Simulation summary

AgHgVO4 (space group C2/c), gap: HSE06, wavelength: 352, thickness: 500; an independent-particle absorption spectrum (r2SCAN, shifted to HSE06's gap); theoretical height of the onset of absorption above the band gap: 0.24 eV; refractive index at 352 nm: 2.52; birefringence at 352 nm: 0.229